When HfFe₄Zn₂Ge in P4/mmm, tetragonal is calculated with r²SCAN, the mean atomic volume is 13.5 Å³/atom.

We ran MACE-MPA-0+D3(BJ) (machine-learned potential) on Sn₂S₃Se in P1̄, triclinic and found that its mean atomic volume is 23.0 Å³/atom.

When Sc₂In₃AlN₆ in P3m1, trigonal (+2.4% equibiaxial strain in (0001)) is calculated with PBEsol, the mean atomic volume is 11.8 Å³/atom.

When Hf₃Zr₃GeSi₂ in P6̄2m, hexagonal (+1.5% equibiaxial strain in (112̄0)) is calculated with r²SCAN, the mean atomic volume is 19.9 Å³/atom.

We ran PET-OMAD-S (machine-learned potential) on Al₂Ga₂BP₅ in R3m, rhombohedral (R3m-ordered, unlike-pair fraction 14%) and found that its mean atomic volume is 18.5 Å³/atom.

When Ti₂Co₃Al₂ in R3m, rhombohedral is calculated with EAM (force field) (remark: doubtful: it relaxed to a cell whose proportions differ from the given one's by over 8%), the mean atomic volume is 14.5 Å³/atom.

When MnFeCo₆ in Pmmm, orthorhombic is calculated with MEAM (force field), the mean atomic volume is 11.3 Å³/atom.

We ran r²SCAN on PtAgF₆ in C2/m, monoclinic and found that its mean atomic volume is 14.7 Å³/atom.

When InGaAlAs₃ in I4mm, tetragonal is calculated with r²SCAN, the mean atomic volume is 21.6 Å³/atom.

We ran WC on CaIn2Bi in P4/mmm and found that its mean atomic volume is 27.5 Å³/atom.

When RbLiCuAs in P2₁/m, monoclinic is calculated with PBEsol, the mean atomic volume is 25.1 Å³/atom.

We ran r²SCAN on Nb₂Mo₂Cr₆CoNi in P2/m, monoclinic and found that its mean atomic volume is 13.0 Å³/atom.